Computed values

r2SCAN+rVV10 predicts that xenotime yttrium phosphate (I4_1/amd) (remark: the highest of several in any direction) has a νLO(Γ) of 1189 1/cm.
HSE06+D3 gives orthorhombic YFeO3 (Pnma) (remark: the highest of several in any direction) a νLO(Γ) of 685 1/cm.